First-principles data

Formula	Theory	Remark	Total energy relative to the CaF₂-type structure [meV per atom]
anatase HfO2	DFT-LDA	doubtful: it includes the strain energy of another functional's geometry	17.38
anatase-type ZrO2	AM05	doubtful: it includes the strain energy of another functional's geometry	-28.62